First-principles data

* WVN (space group R3m): PBEsol compression modulus 316 GPa